Calculated properties

crystal & symmetry & case & method & remark & formation energy [eV/atom] \\
\hline
MnAu14Sn & P4/mmm & - & GGA-PBEsol & - & -0.01 \\
Na₅InF₈ & R3̄m & initial space group C2/m & r2SCAN meta-GGA & - & -2.94 \\
Hg5Sn3 & P4/mmm & - & MS2 & doubtful: it includes the strain energy of another functional's geometry & 0.02 \\
MgZn₂S₃ & C222₁ & - & GGA-PBEsol & - & -1.00 \\
Ba₂SO & Pmma & - & r2SCAN meta-GGA & - & -2.47 \\
ZrTaC₂ & P3̄m1 & - & HSE06 hybrid DFT & - & -0.89 \\
YScAlN3 & Imm2 & - & PET-OMAD-S+D3(BJ) (machine-learned potential) & - & -1.71 \\
MnCoFe₆Pt₂Ni₆ & Cm & - & HSE06 hybrid DFT & doubtful: it includes the strain energy of another functional's geometry & -0.16 \\